Crystal, System, Method, Shortest bond of As (at its best place at the wall) [Å], Bader charge of As (at its best place at the wall) [e], Shortest bond of As (in its preferred domain) [Å], Bader charge of As (in its preferred domain) [e]
As_N at the 180° (21-30) domain wall in wurtzite AlN, "kinked IDB*, kink spacing 2½ cells, migrating by kink motion, charge state 0, one defect per 82 Å² of wall", r²SCAN+rVV10, 2.23, -2.31, 2.23, -2.31